Calculated properties

At the r2SCAN ΔSCF on r2SCAN+rVV10 geometries level, a surface Al atom (bonded to F and 3 O; 1.6 Å below the adsorbate-free surface's top heavy atom) beside intact adsorbed AlEt3 on a-Al2O3 (7.2 F/nm²) (adsorbed at an areal density of 0.90/nm²) (remark: its lab check passed, but had no case like this; one small patch, and a learned potential made the glass; the surface is metastable, as it has a lower form; partly dissociated, with a bond stretched by over 18%; a bond of the surface opens) shows a core-level Al 2p3/2 binding-energy shift (relative to the substrate's own line) of -0.08 eV, an initial-state part of the Al 2p3/2 shift (relative to the substrate's own line) of -0.43 eV and a final-state (screening) part of the Al 2p3/2 shift (relative to the substrate's own line) of 0.35 eV.